At the DFT-r2SCAN level, ordered Ta0.5Nb1.5Au in Amm2, #38 (using the TaMo3Au2 cell parameters) (remark: without LO-TO splitting) shows a top optical phonon of 258 cm⁻¹.

According to PET-OMat-S (machine-learned potential), AlHf4N4 in I4/m, #87 (using the ScHf4N4 cell parameters) (remark: without LO-TO splitting) has a top optical phonon of 512 cm⁻¹.